With LDA, we obtain for ordered Sn0.25Si0.75 [R3m] (ε_biax = +1.6% in the (0001) plane) a calculated smallest direct gap of 0.170 eV.